Hf4 Ni1 Pd3 Ti4 (space group Pm); vdW-DF-cx (remark: doubtful: it includes the strain energy of another functional's geometry); energy of mixing from HfTiNi and HfTiPd in the Pnma structure: 1.862 meV/atom